Calculated properties

With r2SCAN+rVV10 with HSE06 band edges, we obtain for a vertical PtSTe/MoTe₂ heterostructure of monolayers (remark: this method failed a lab check: barrier for holes) a hole barrier from the lower sheet into the upper of -0.0892 eV.
With r2SCAN+rVV10 with HSE06 band edges, we obtain for WS2 on PtSTe (remark: this method failed a lab check: barrier for holes) a hole barrier from the lower sheet into the upper of 0.806 eV.